LAK on r2SCAN geometries gives an O atom (bonded to 3 In; 3.49 Å from the defect) at interstitial H (charge -1; as H on metal; nearest metals In at 1.9 Å, In at 2.8 Å, In at 2.8 Å, In at 3.1 Å and In at 3.5 Å) in am-In2O3 (remark: such values missed their lab check; a learned potential made the glass; usually not the lowest form at this charge) an electric quadrupole coupling constant C_Q of the O-17 nucleus of 4.98 MHz.

r2SCAN predicts that an O atom (bonded to 2 In and 2 Zn; 3.26 Å from the defect) at an O vacancy (charge 0; the missing O was bonded to 1 In and 3 Zn; nearest metals Zn at 1.5 Å, Zn at 2.0 Å, Zn at 2.4 Å, In at 2.5 Å and Zn at 3.1 Å) in a-InZnO (In:Zn = 1:5) (remark: such values missed their lab check; a learned potential made the glass) has an electric quadrupole coupling constant C_Q of the O-17 nucleus of -2.31 MHz and a quadrupolar asymmetry parameter ηQ of 0.73.

LAK on r2SCAN geometries predicts that an O atom (bonded to 4 Zn; 3.20 Å from the defect) at interstitial H (charge -1; as H on metal; nearest metals Zn at 1.6 Å, Zn at 1.7 Å, Zn at 2.8 Å, Zn at 3.1 Å and Zn at 3.2 Å) in a-InZnO (In:Zn = 1:3) (remark: such values missed their lab check; a learned potential made the glass; usually not the lowest form at this charge; includes a lasting rearrangement of the glass; the sign means little, as η is near 1) has an electric quadrupole coupling constant C_Q of the O-17 nucleus of -3.01 MHz.

HSE06 predicts that Mg on Ti's site next to a vacancy of O in rutile TiO2 in P42/mnm (charge +1, spin 1/2, about C1 symmetry, nucleus: O with 2 Ti at 1.99 to 2.24 Å and 1 Mg at 2.00 Å, with the most spin) (remark: this charge is never the stable one) has a p-orbital spin population in the atom's PAW sphere of 0.697 electrons.

rev-vdW-DF2//r2SCAN+rVV10 gives the ligand transfer F* + Al(CH3)3 → CH3* + AlF(CH3)2, which hands CH3 to a top Al atom (originally bonded to 3 O and 3 F; already with 2 CH3 in place of as many F) on fluorinated α-Al2O3(0001) with 15.3 F/nm² (cell area 1.37 nm²) (remark: not checked against measurements; a surface atom is also pulled from its site; other bonds change too) a reaction energy from the separated reactants to the separated products of 1.15 eV, a reaction energy with products still adsorbed, relative to the separated reactants of 0.26 eV and an E_des(product) of 0.88 eV.

harmonic transition-state theory on rev-vdW-DF2 predicts that the dissociation of adsorbed Hacac into adsorbed acac and H on Ir(100) (Hacac: acetylacetone (enol), acac: acetylacetonate) (remark: this method missed its lab check on barriers) has a base-10 logarithm of the forward reaction rate constant in s⁻¹ at 200 °C of 5.8, a base-10 logarithm of the forward reaction rate constant in s⁻¹ at 300 °C of 7.2, a base-10 logarithm of the forward reaction rate constant in s⁻¹ at 400 °C of 8.2, a log10 of the reverse rate constant in s⁻¹ at 300 °C, per site at unit coverages of 4.7 and a log10 of the reactive sticking coefficient at 300 °C of 0.0.

DLPNO-CCSD(T)/CBS//B3LYP-D4 plus ωB97M-V/SMD solvation predicts that the HF/HCl-driven Si-O bond-breaking step of Si(OH)2-O within the strained SiO2 model ring Si(OH)2O(SiH2O), in water (explicit solvation by 3 extra waters, 1 molar etchant in preassociated form, associative channel) (remark: this method missed its lab check) has a ΔG of the reactant complex vs. separated reactants (25 °C) of 15.8 kJ mol⁻¹, a free energy of the Si–F bond-forming transition state TS1 relative to the isolated reactants at 25 °C of 29.9 kJ mol⁻¹ and a G(product complex) − G(separated reactants) at 25 °C of -115.2 kJ mol⁻¹.

r2SCAN gives a Si-for-Zr substitution next to a Ge-for-Zr substitution in monoclinic zirconium dioxide in P21/c (charge-state-specific ground-state geometry) (remark: not checked against measurements) a relaxation volume at charge -2, Fermi level at the top of the valence band of 18.1 Å³, a relaxation volume in charge state -2 with the Fermi level at the conduction band minimum of 17.9 Å³, a formation energy shift per percent of tensile biaxial (001) strain, q = -2, at EF = EV of -49 meV/% and a dE^f/dε under [100] uniaxial tension, charge state -2, EF = EV of -155 meV/%.

r2SCAN+rVV10 gives the band of the umbrella of CH3 bonded to N (6 modes per cell) at the reacting site after the step S-H* + Hf(NMe2)4 → S-Hf(NMe2)3* + HNMe2 on fully passivated Ge(100)-2×1 with one SH on each dimer atom along one side of the row and one H on each along the other (simulation cell of 1.3 nm²) (remark: the product may have lower forms) a position of the band's lowest-lying mode in the harmonic approximation of 1425 cm^-1 and a harmonic frequency ω of the band's highest-frequency mode of 1457 cm^-1.

PBEsol ΔSCF on r2SCAN geometries gives a Si-for-Ge substitution next to a Si-for-Ge substitution in quartz-type germania (charge 0, atom: O with 2 Si at 1.62 to 1.63 Å, 1.6 Å from the defect) (remark: such values missed their lab check) an O 1s core-level binding energy shift from the defect-free crystal of 0.28 eV.

RPBE//rev-vdW-DF2 gives cleavage of Si2H6* into SiH3SiH2* + H* on a δ-Ni2Si(100) slab (cell axes b < a < c) terminated by Ni and pre-covered by 13.4 Si per nm² (A = 1.05 nm²) (remark: not checked against measurements; the surface itself rearranges) a ΔE_rxn (species adsorbed separately) of -1.40 eV.

r2SCAN+rVV10 on r2SCAN geometries predicts that cleavage on the (110) plane of ZrN in Fm-3m (cut between atomic planes 1.62 Å apart, with Zr and N outermost on both sides) (remark: not checked against measurements; r2SCAN probably overstates the clean faces' magnetism) has an ideal work of separation to form two surfaces relaxed with (1×1) periodicity of 6.04 J m-2, a rigid W_sep (both faces together, unrelaxed) of 6.57 J m-2 and a peak cohesive stress in unrelaxed cleavage, approximated by the stress at r2SCAN's peak-stress opening of 42.1 GPa.

r2SCAN predicts that N on O's site next to Si on Hf's site in HfSiO4 in I41/amd (charge 0, Cs symmetry, local vibrational mode: the 3rd highest of 3, mostly of atoms other than the defect's Si and N, in a phonon gap) (remark: its lab check passed, but had no case like this; may depend on the cell's size and k-points; may lie within the host's longitudinal optical band) has a Δω_harm (²⁸Si→³⁰Si at defect Si) of -1.1 cm^-1.

rev-vdW-DF2 gives *Al(C2H5)3 decomposition to *Al(C2H5)2 + *C2H5 over the Al-terminated (001) facet of θ-phase CuAl2 with C2H5 preadsorbed at 6.2 nm⁻² (A = 1.46 nm²) (remark: this method missed its lab check on clean surfaces' barriers; the surface itself rearranges; the layer has a lower arrangement that the search missed; the layer rearranges into a higher form than its reference, and a lower one may exist) a forward activation barrier from the adsorbed reactant of 2.24 eV.

HSE06 on r2SCAN geometries predicts that an O atom (bonded to 1 In and 2 Ga; 2.72 Å from the defect) at interstitial H (charge -1; as H on metal; nearest metals In at 1.7 Å, In at 3.0 Å, Ga at 3.1 Å, Ga at 3.3 Å and Ga at 3.6 Å) in amorphous In-Ga-Zn oxide (In:Ga:Zn = 2:3:1) (remark: such values missed their lab check; a learned potential made the glass; usually not the lowest form at this charge) has an electric quadrupole coupling constant C_Q of the O-17 nucleus of 5.83 MHz.

r2SCAN+rVV10//rev-vdW-DF2 gives the reaction Rh(EtCp)(CO)2* + O* → Rh(cyclo[C(CHCH3)CHCHCHCH])(CO)2* + OH* on Rh(111) precovered with 7.6 O per nm² (A = 1.57 nm²) (remark: the same calculation in rev-vdW-DF2 missed its lab check on clean surfaces' barriers; the layer rearranges into a higher form than its reference, and a lower one may exist; the layer has a lower arrangement that the search missed; the search may have missed a lower arrangement of the layer; the slab's lower magnetic state isn't used) a barrier height from the separately adsorbed reactants of 0.76 eV.